{"formula": "WH", "sg": "P63/mmc, no. 194", "xc": "HISS+SOC", "lowest zone-centre optic mode frequency (negative when imaginary) [1/cm]": 154.0}
{"formula": "K4H2SeSI2", "sg": "Pm, no. 6", "xc": "LDA", "directional harmonic mean hole mass ⟨1/m_h*⟩⁻¹ [m₀]": 1.139, "excess enthalpy over a mechanical mixture of P21/m K2HSI and P21/m K2HSeI [meV/atom]": 1.389}
{"formula": "In4S5Te", "sg": "C2/m", "xc": "HSE06", "volume [Å3/atom]": 24.6}
{"formula": "Ir2SrSi2", "sg": "I4/mmm, no. 139", "xc": "PBEsol", "formation energy [eV/atom]": -0.90}
{"formula": "PbGe13", "sg": "I-4m2, no. 119", "xc": "HSE06", "remark": "doubtful: it includes the strain energy of another functional's geometry", "formation energy [eV/atom]": 0.07}
{"formula": "ZrY2As3", "sg": "I4/mmm, no. 139", "xc": "MACE-MPA-0 (machine-learned potential)", "volume [Å3/atom]": 23.1}
{"formula": "Pb2RuNaO6", "sg": "R3, no. 146", "xc": "r2SCAN", "density [g/cc]": 7.814, "cell parameter a [Å]": 5.648}
{"formula": "In2GaAlAs3P", "sg": "Cm", "xc": "r2SCAN", "remark": "without LO-TO splitting", "highest Γ-point phonon frequency [1/cm]": 352}
{"formula": "Zr2Te", "sg": "P63/mmc, no. 194", "xc": "PBEsol", "mean density of states in a window of roughly ±0.2 eV centred on E_F [states/eV per atom]": 0.438}
{"formula": "Sr5SSe4", "sg": "I4/mmm", "xc": "MACE-MPA-0 (machine-learned potential)", "second-order elastic constant C44 [GPa]": 24.03, "Poisson's ratio from the Hill-averaged bulk and shear moduli": 0.225, "aggregate compressional wave velocity V_P [km/s]": 4.394, "polycrystalline shear wave velocity [km/s]": 2.616, "Debye temperature Θ_D from the average sound velocity [K]": 275.6}
{"formula": "VFeF6", "sg": "R-3", "case": "+2% biaxial strain in the (0001) plane", "xc": "HSE12", "remark": "doubtful: the cell's symmetry or starting geometry may have kept it from a lower structure", "volume [Å3/atom]": 14.2}
{"formula": "ordered Sn0.5Si2.5As4", "sg": "Pm, no. 6", "xc": "r2SCAN", "mean density of states in a window of roughly ±0.4 eV centred on E_F [states/eV per atom]": 0.172}
{"formula": "MoV2Si2", "sg": "P4/mbm, no. 127", "xc": "PBEsol", "bulk elastic modulus [GPa]": 214}
{"formula": "ordered BeS0.5Se0.5", "sg": "P-4m2, no. 115", "case": "pressure: 2 GPa", "xc": "LDA", "volume [Å3/atom]": 14.7}
{"formula": "Ge3SeTe2", "sg": "Immm", "xc": "PBEsol", "formation energy [eV/atom]": -0.12}
{"formula": "Zr2CAs", "sg": "R3m, no. 160", "xc": "PET-MAD-S 1.6 (machine-learned potential)", "formation energy [eV/atom]": -1.17}
{"formula": "Cs2NaGaH6", "sg": "Fm-3m", "case": "on the lattice of Cs2NaInH6", "xc": "HSE06", "computed VBM–CBM gap [eV]": 1.83}
{"formula": "TaLa2NaSO5", "sg": "Pc, no. 7", "xc": "PBEsol", "volume [Å3/atom]": 16.3}
{"formula": "Zn4MgSSe4", "sg": "I-4m2, no. 119", "case": "+2% uniaxial deformation along [001]", "xc": "SevenNet-l3i5 (machine-learned potential)", "volume [Å3/atom]": 23.7}
{"formula": "PbTl2HgBr4", "sg": "C2/m, no. 12", "xc": "PBEsol", "directional harmonic mean hole mass ⟨1/m_h*⟩⁻¹ [m₀]": 0.461, "Voigt–Reuss–Hill shear modulus [GPa]": 7.23, "Hill Young's modulus E_H [GPa]": 19.19, "Poisson's ratio from the Hill-averaged bulk and shear moduli": 0.327, "aggregate compressional wave velocity V_P [km/s]": 1.965}
{"formula": "MgCdSc8Zr2", "sg": "I4/mmm", "case": "-0.8% biaxial strain in the (110) plane", "xc": "HISS", "computed VBM–CBM gap [eV]": 0.00}
{"formula": "PtIr5", "sg": "Cmmm, no. 65", "case": "-1% (001) biaxial strain", "xc": "r2SCAN", "lowest zone-centre optic mode frequency (negative when imaginary) [1/cm]": 111.5}
{"formula": "AlCuMg2Se4", "sg": "I-42m, no. 121", "case": "-3% (100) biaxial strain", "xc": "HSE06", "computed VBM–CBM gap [eV]": 2.77}
{"formula": "Hf3TiSe8", "sg": "P1", "xc": "PBEsol", "volume [Å3/atom]": 21.8}
{"formula": "Mo3TiS4Te4", "sg": "P3m1, no. 156", "case": "-0.5% uniaxial deformation along [11-20]", "xc": "HSE06+D3(BJ)", "volume [Å3/atom]": 19.9}
{"formula": "Ca3Pd6Sn2Pb", "sg": "C2/m", "xc": "PBEsol", "formation energy [eV/atom]": -0.65}
{"formula": "ordered Sc0.6Al0.4N", "sg": "R-3m, no. 166", "case": "+3% (0001) biaxial strain", "xc": "CHGNet 0.3.0+D3(BJ) (machine-learned potential)", "volume [Å3/atom]": 10.3}
{"formula": "Sn2GeSi9", "sg": "P3m1, no. 156", "case": "+2.4% uniaxial deformation along [0001]", "xc": "SevenNet-l3i5 (machine-learned potential)", "energy difference ΔE with respect to the unstrained lattice [meV/atom]": 4.014, "axial stress under uniaxial loading (tensile positive) [GPa]": 2.315}
{"formula": "RhCo3As4", "sg": "Pm, no. 6", "xc": "r²SCAN+rVV10", "mean density of states in a window of roughly ±0.4 eV centred on E_F [states/eV per atom]": 0.518, "excess enthalpy over a mechanical mixture of Pnma RhAs and Pnma CoAs [meV/atom]": 17.89}
{"formula": "La4Sc", "sg": "R-3m", "case": "at 2 GPa", "xc": "PET-MAD-S 1.6 (machine-learned potential)", "remark": "without LO-TO splitting", "highest Γ-point phonon frequency [1/cm]": 141}
{"formula": "ZnGa2Se3Te", "sg": "P1", "xc": "LDA", "directional harmonic mean hole mass ⟨1/m_h*⟩⁻¹ [m₀]": 0.215}
{"formula": "In3AlGa2Sb6", "sg": "P31m", "xc": "PET-MAD-S 1.6 (machine-learned potential)", "volume [Å3/atom]": 32.0}